Simulation summary

According to r2SCAN+rVV10, Rb3U2S7 (C2/m) has a net magnetic moment μ of 0.08 μB per atom.

At the r²SCAN level, monoclinic La$_8$Ru$_2$In (C2/m, No. 12) shows an electric field gradient V$_{zz}$ at Ru of 6.83 ×10²¹ V/m², a ruthenium electric field gradient (EFG) asymmetry parameter of 0.77, a Ru quadrupolar coupling magnitude of 75.9 MHz, a highest-frequency Ru NQR line of 20.9 MHz, an electric field gradient V$_{zz}$ at In of 3.51 ×10²¹ V/m² and an indium electric field gradient (EFG) asymmetry parameter of 0.64.

According to r²SCAN, monoclinic Mg$_6$IrAg$_3$ (P2$_1$/m, No. 11) has an electric field gradient V$_{zz}$ at Ir of -2.34 ×10²¹ V/m², an iridium electric field gradient (EFG) asymmetry parameter of 0.92, an Ir quadrupolar coupling magnitude of 46.2 MHz and a highest-frequency Ir NQR line of 26.2 MHz.

At the r2SCAN with spin–orbit coupling level, monoclinic Cr$_2$NiRh$_2$ (C2/m, No. 12) shows an anisotropy constant K of 0.50 MJ/m³ and a magnetic anisotropy ΔE of 0.10 meV per magnetic atom.

At the r²SCAN level, monoclinic CaIrZnGa (C2/m, No. 12) shows an Ir quadrupolar coupling magnitude of 275 MHz and a highest-frequency Ir NQR line of 142 MHz.

According to r2SCAN with spin–orbit coupling, orthorhombic V$_6$Cr$_5$Ru (Immm, No. 71) has a Ru orbital magnetic moment (spin quantization axis along b) of 0.019 Bohr magnetons and a local orbital moment on Ru for spin quantisation along the c axis of 0.019 Bohr magnetons.

According to r²SCAN, the 197Au Mössbauer spectrum of Fe5Pt4Au (P4/mmm) has a Mössbauer quadrupole splitting of gold of 0.10 mm/s, an electric field gradient V$_{zz}$ at Au of 0.91 ×10²¹ V/m² and a gold electric field gradient (EFG) asymmetry parameter of 0.00.

According to r2SCAN with spin–orbit coupling, monoclinic CrFe$_2$Rh$_2$ (C2/c, No. 15) has a local orbital moment on Cr with [1 0 0.87] as the spin quantisation axis of -0.008 Bohr magnetons, a local orbital moment on Fe with [1 0 0.87] as the spin quantisation axis of 0.062 Bohr magnetons, a local orbital moment on Rh with [1 0 0.87] as the spin quantisation axis of 0.035 Bohr magnetons, a Cr orbital magnetic moment (spin quantization axis along b) of 0.003 Bohr magnetons, a Fe orbital magnetic moment (spin quantization axis along b) of 0.070 Bohr magnetons and a Rh orbital magnetic moment (spin quantization axis along b) of 0.048 Bohr magnetons.

At the r2SCAN+rVV10 level, triclinic ZnInGaTe$_2$Se$_2$ (P1, No. 1) shows a u$_{rms}$(Ga) along a at 298 K of 0.122 Å, a u$_{rms}$(Ga) along b at 298 K of 0.122 Å, an rms thermal displacement of Ga atoms parallel to c at 298 K of 0.109 Å, a u$_{rms}$(Te) along a at 298 K of 0.115 Å, a u$_{rms}$(Te) along b at 298 K of 0.110 Å and an rms thermal displacement of Te atoms parallel to c at 298 K of 0.111 Å.

According to r²SCAN, the 197Au Mössbauer parameters of orthorhombic Na$_4$Au$_2$BiAs (Amm2, No. 38) has a Mössbauer quadrupole splitting of gold of -4.43 mm/s, an electric field gradient V$_{zz}$ at Au of -39.5 ×10²¹ V/m² and a gold electric field gradient (EFG) asymmetry parameter of 0.59.

According to r2SCAN+rVV10, the monoclinic Cu$_2$SiS$_3$(010)/SiO$_2$(100) (I$\bar{4}$2d) interface has an ideal work of separation (W$_{sep}$) of 0.86 J/m2 and an interfacial dipole energy of 0.83 eV.

At the r2SCAN with spin–orbit coupling level, CrSiTe3 (R-3) shows a local orbital moment on Cr for spin quantisation along the c axis of 0.006 Bohr magnetons, a local orbital moment on Te for spin quantisation along the c axis of 0.007 Bohr magnetons and a Te orbital magnetic moment (spin quantization axis along a) of 0.015 Bohr magnetons.

At the r²SCAN level, a neutral Sr vacancy in Sr2Mg12Zn7 (P-6) (site 1a at 0 0 0, Sr-rich) (remark: ends as another defect, in which one Mg atom has moved into the empty site) shows a formation enthalpy of 1.98 eV.

According to r²SCAN, hexagonal SrLa$_2$Rh (P6$_3$/mmc, No. 194) has a rhodium electric field gradient (EFG) asymmetry parameter of 0.00.

At the r2SCAN with HSE06 band edges level, W on Sb's site in Ca2Sb2O7 (Imma) (site 4b at 0 0 0.5, in the growth that favours it most) (remark: further charges may be stable) shows a formation energy in the +1 charge state with the Fermi level at the valence band maximum of -2.33 eV.

According to r2SCAN+rVV10, rhombohedral K$_6$OBr$_3$ (R$\bar{3}$c, No. 167) has a cell volume per atom of 33.7 Å3/atom.